First-principles data

DFT-HSE06 gives Cl on the O site complexed with Mg on the Zr site in monoclinic ZrO2 in P21/c (minimum-energy configuration at every charge state) (remark: not checked against measurements) a change in defect formation energy at -1.5% volumetric strain under hydrostatic deformation, charge state -1, Fermi level at the VBM of 134 meV, a change in defect formation energy at +1.5% volumetric strain under hydrostatic deformation, charge state -1, Fermi level at the VBM of -150 meV, a ΔE_form (+2% biaxial strain, (001) plane, q = -1, EF at VBM) of -298 meV, a formation energy relative to the unstrained crystal at -1% strain under [100] uniaxial stress, charge -1, Fermi energy at the valence band edge of 69 meV and a formation energy relative to the unstrained crystal at +1% strain under [100] uniaxial stress, charge -1, Fermi energy at the valence band edge of -74 meV.

DFT-HSE06 gives In on the Hf site complexed with interstitial H in monoclinic HfO2 (minimum-energy configuration at every charge state) (remark: the supercell may bias an open shell's anisotropy; not checked against measurements) a change in defect formation energy at -1.5% volumetric strain under hydrostatic deformation, charge state +1, Fermi level at the VBM of 86 meV, a change in defect formation energy at +1.5% volumetric strain under hydrostatic deformation, charge state +1, Fermi level at the VBM of -100 meV, a ΔE_form (-2% biaxial strain, (001) plane, q = +1, EF at VBM) of 134 meV, a ΔE_form (+2% biaxial strain, (001) plane, q = +1, EF at VBM) of -194 meV, a formation energy relative to the unstrained crystal at -1% strain under [100] uniaxial stress, charge +1, Fermi energy at the valence band edge of 13 meV and a formation energy relative to the unstrained crystal at +1% strain under [100] uniaxial stress, charge +1, Fermi energy at the valence band edge of -24 meV.

DFT-HSE06 gives Al on the Sn site complexed with Zn on the Sn site in tetragonal rutile SnO2 (minimum-energy configuration at every charge state) (remark: the pair may not be bound; not checked against measurements) a change in defect formation energy at -1.5% volumetric strain under hydrostatic deformation, charge state -3, Fermi level at the VBM of -72 meV, a change in defect formation energy at +1.5% volumetric strain under hydrostatic deformation, charge state -3, Fermi level at the VBM of 52 meV, a ΔE_form (-2% biaxial strain, (001) plane, q = -3, EF at VBM) of -43 meV, a ΔE_form (+2% biaxial strain, (001) plane, q = -3, EF at VBM) of -57 meV, a strain-induced shift in formation energy for the lowest-energy defect orientation, uniaxial stress along [100], -1% strain, q = -3, EF = E_VBM of 6 meV and a strain-induced shift in formation energy for the lowest-energy defect orientation, uniaxial stress along [100], +1% strain, q = -3, EF = E_VBM of 6 meV.

DFT-HSE06 predicts that Zr on the Sc site complexed with a missing O atom in cubic Sc2O3 (minimum-energy configuration at every charge state) (remark: the supercell may bias an open shell's anisotropy; not checked against measurements) has a change in defect formation energy at -1.5% volumetric strain under hydrostatic deformation, charge state 0 of 30 meV, a change in defect formation energy at +1.5% volumetric strain under hydrostatic deformation, charge state 0 of -33 meV, a strain-induced change in formation energy of the defect in charge state 0, most favourable orientation, (001) biaxial strain of -2% of -10 meV, a strain-induced change in formation energy of the defect in charge state 0, most favourable orientation, (001) biaxial strain of +2% of -80 meV, a ΔE_form (-1% strain, uniaxial stress ∥ [110], q = 0, most stable orientation) of -10 meV and a ΔE_form (+1% strain, uniaxial stress ∥ [110], q = 0, most stable orientation) of -27 meV.

DFT-HSE06 predicts that Sn on Si's site next to interstitial K in α-quartz SiO2 in P3221 (in its lowest form at each charge) (remark: depends on the cell's size; not checked against measurements) has a change in defect formation energy at -1.5% volumetric strain under hydrostatic deformation, charge state +1, Fermi level at the VBM of 124 meV, a change in defect formation energy at +1.5% volumetric strain under hydrostatic deformation, charge state +1, Fermi level at the VBM of -109 meV, a ΔE_form (-2% biaxial strain, (001) plane, q = +1, EF at VBM) of 331 meV, a ΔE_form (+2% biaxial strain, (001) plane, q = +1, EF at VBM) of -264 meV, a strain-induced shift in formation energy for the lowest-energy defect orientation, uniaxial stress along [100], -1% strain, q = +1, EF = E_VBM of 29 meV and a strain-induced shift in formation energy for the lowest-energy defect orientation, uniaxial stress along [100], +1% strain, q = +1, EF = E_VBM of -87 meV.

DFT-HSE06 predicts that Ir on the In site in cubic InP in F-43m (minimum-energy configuration at every charge state) (remark: the spin is unsure) has a change in defect formation energy at -1.5% volumetric strain under hydrostatic deformation, charge state -1, Fermi level at the VBM of -100 meV, a change in defect formation energy at +1.5% volumetric strain under hydrostatic deformation, charge state -1, Fermi level at the VBM of 96 meV, a change in defect formation energy at -2% biaxial strain in the (001) plane, most favorable orientation, charge state -1, Fermi level at the VBM of -201 meV, a change in defect formation energy at +2% biaxial strain in the (001) plane, most favorable orientation, charge state -1, Fermi level at the VBM of -9 meV, a strain-induced shift in formation energy for the lowest-energy defect orientation, uniaxial stress along [110], -1% strain, q = -1, EF = E_VBM of -82 meV and a strain-induced shift in formation energy for the lowest-energy defect orientation, uniaxial stress along [110], +1% strain, q = -1, EF = E_VBM of -3 meV.

DFT-HSE06 gives vanadium on the Al site in sapphire (Al2O3) (minimum-energy configuration at every charge state) (remark: the supercell may bias an open shell's anisotropy; not checked against measurements) a change in defect formation energy at -1.5% volumetric strain under hydrostatic deformation, charge state -1, Fermi level at the VBM of 176 meV, a change in defect formation energy at +1.5% volumetric strain under hydrostatic deformation, charge state -1, Fermi level at the VBM of -173 meV, a ΔE_form (-2% biaxial strain, (001) plane, q = -1, EF at VBM) of 319 meV, a ΔE_form (+2% biaxial strain, (001) plane, q = -1, EF at VBM) of -550 meV, a strain-induced shift in formation energy for the lowest-energy defect orientation, uniaxial stress along [100], -1% strain, q = -1, EF = E_VBM of 55 meV and a strain-induced shift in formation energy for the lowest-energy defect orientation, uniaxial stress along [100], +1% strain, q = -1, EF = E_VBM of -98 meV.

DFT-PBEsol predicts that Y on Nb's site in Nb in Im-3m (remark: this method makes the host too soft in shear; a doubtful electronic state; this method missed its lab check) has a formation energy relative to the unstrained crystal at -1.5% hydrostatic volume strain of 142 meV, a formation energy relative to the unstrained crystal at +1.5% hydrostatic volume strain of -146 meV, a formation energy shift under -2% in-plane biaxial strain on (110) of 94 meV, a formation energy shift under +2% in-plane biaxial strain on (110) of -89 meV, a ΔEf at -1% strain under uniaxial stress along [100] of 28 meV and a ΔEf at +1% strain under uniaxial stress along [100] of -30 meV.

DFT-HSE06 predicts that Ca on the Ga site complexed with a Ga interstitial in monoclinic Ga2O3 (minimum-energy configuration at every charge state) (remark: not checked against measurements) has a change in defect formation energy at -1.5% volumetric strain under hydrostatic deformation, charge state 0 of 550 meV, a change in defect formation energy at +1.5% volumetric strain under hydrostatic deformation, charge state 0 of -542 meV, an E_form(ε_biax = -2%) − E_form(ε_biax = 0), (001) plane, q = 0 of 1045 meV, an E_form(ε_biax = +2%) − E_form(ε_biax = 0), (001) plane, q = 0 of -1064 meV, a strain-induced shift in formation energy for charge state q = 0, uniaxial stress along [100], ε = -1% of 159 meV and a strain-induced shift in formation energy for charge state q = 0, uniaxial stress along [100], ε = +1% of -161 meV.

DFT-HSE06 gives Hf on the Al site complexed with Zr on the Al site in wurtzite AlN in P63mc (minimum-energy configuration at every charge state) (remark: not checked against measurements) a change in defect formation energy at -1.5% volumetric strain under hydrostatic deformation, charge state 0 of 353 meV, a change in defect formation energy at +1.5% volumetric strain under hydrostatic deformation, charge state 0 of -343 meV, an E_form(ε_biax = -2%) − E_form(ε_biax = 0), (001) plane, q = 0 of 1040 meV, an E_form(ε_biax = +2%) − E_form(ε_biax = 0), (001) plane, q = 0 of -1017 meV, a ΔE_form (-1% strain, uniaxial stress ∥ [100], q = 0, most stable orientation) of 181 meV and a ΔE_form (+1% strain, uniaxial stress ∥ [100], q = 0, most stable orientation) of -187 meV.

DFT-HSE06 predicts that Cd on Ga's site next to interstitial F in wurtzite GaN in P63mc (in its lowest form at each charge) (remark: the pair may not be bound; not checked against measurements) has a change in defect formation energy at -1.5% volumetric strain under hydrostatic deformation, charge state -2, Fermi level at the VBM of 325 meV, a change in defect formation energy at +1.5% volumetric strain under hydrostatic deformation, charge state -2, Fermi level at the VBM of -316 meV, a ΔE_form (-2% biaxial strain, (001) plane, q = -2, EF at VBM) of 561 meV, a ΔE_form (+2% biaxial strain, (001) plane, q = -2, EF at VBM) of -844 meV, a strain-induced shift in formation energy for the lowest-energy defect orientation, uniaxial stress along [100], -1% strain, q = -2, EF = E_VBM of 17 meV and a strain-induced shift in formation energy for the lowest-energy defect orientation, uniaxial stress along [100], +1% strain, q = -2, EF = E_VBM of -176 meV.

DFT-HSE06 gives Li on the Be site complexed with interstitial H in wurtzite BeO in P63mc (minimum-energy configuration at every charge state) (remark: not checked against measurements) a change in defect formation energy at -1.5% volumetric strain under hydrostatic deformation, charge state 0 of 148 meV, a change in defect formation energy at +1.5% volumetric strain under hydrostatic deformation, charge state 0 of -149 meV, an E_form(ε_biax = -2%) − E_form(ε_biax = 0), (001) plane, q = 0 of 366 meV, an E_form(ε_biax = +2%) − E_form(ε_biax = 0), (001) plane, q = 0 of -362 meV, a ΔE_form (-1% strain, uniaxial stress ∥ [100], q = 0, most stable orientation) of 65 meV and a ΔE_form (+1% strain, uniaxial stress ∥ [100], q = 0, most stable orientation) of -74 meV.

DFT-HSE06 predicts that substitutional Au in diamond-cubic Ge in Fd-3m (minimum-energy configuration at every charge state) (remark: the spin is unsure) has a change in defect formation energy at -1.5% volumetric strain under hydrostatic deformation, charge state 0 of 33 meV, a change in defect formation energy at +1.5% volumetric strain under hydrostatic deformation, charge state 0 of -33 meV, a ΔE_form (-1% strain, uniaxial stress ∥ [110], q = 0, most stable orientation) of 11 meV and a ΔE_form (+1% strain, uniaxial stress ∥ [110], q = 0, most stable orientation) of -16 meV.

DFT-HSE06 predicts that Ga on In's site next to Mo on In's site in bixbyite In2O3 in Ia-3 (in its lowest form at each charge) (remark: the supercell may bias an open shell's anisotropy; not checked against measurements) has a change in defect formation energy at -1.5% volumetric strain under hydrostatic deformation, charge state +2, Fermi level at the VBM of -168 meV, a change in defect formation energy at +1.5% volumetric strain under hydrostatic deformation, charge state +2, Fermi level at the VBM of 159 meV, a change in defect formation energy at -2% biaxial strain in the (001) plane, most favorable orientation, charge state +2, Fermi level at the VBM of -212 meV, a change in defect formation energy at +2% biaxial strain in the (001) plane, most favorable orientation, charge state +2, Fermi level at the VBM of 225 meV, a strain-induced shift in formation energy for the lowest-energy defect orientation, uniaxial stress along [110], -1% strain, q = +2, EF = E_VBM of -48 meV and a strain-induced shift in formation energy for the lowest-energy defect orientation, uniaxial stress along [110], +1% strain, q = +2, EF = E_VBM of 20 meV.

DFT-HSE06 gives Sc on the Mg site complexed with a missing O atom in MgO in Fm-3m (minimum-energy configuration at every charge state) (remark: the supercell may bias an open shell's anisotropy; not checked against measurements) a change in defect formation energy at -1.5% volumetric strain under hydrostatic deformation, charge state 0 of 120 meV, a change in defect formation energy at +1.5% volumetric strain under hydrostatic deformation, charge state 0 of -120 meV, a strain-induced change in formation energy of the defect in charge state 0, most favourable orientation, (001) biaxial strain of -2% of 134 meV, a strain-induced change in formation energy of the defect in charge state 0, most favourable orientation, (001) biaxial strain of +2% of -264 meV, a ΔE_form (-1% strain, uniaxial stress ∥ [110], q = 0, most stable orientation) of 32 meV and a ΔE_form (+1% strain, uniaxial stress ∥ [110], q = 0, most stable orientation) of -65 meV.

DFT-HSE06 predicts that Si on the Hf site complexed with Si on the Hf site in ordered Hf0.5Zr0.5O2 in Pc (ordered alloy, lowest-energy configuration for each charge state) (remark: not checked against measurements) has a change in defect formation energy at -1.5% volumetric strain under hydrostatic deformation, charge state 0 of -191 meV, a change in defect formation energy at +1.5% volumetric strain under hydrostatic deformation, charge state 0 of 155 meV, an E_form(ε_biax = -2%) − E_form(ε_biax = 0), (001) plane, q = 0 of -150 meV, a strain-induced shift in formation energy for charge state q = 0, uniaxial stress along [100], ε = -1% of 103 meV and a strain-induced shift in formation energy for charge state q = 0, uniaxial stress along [100], ε = +1% of -136 meV.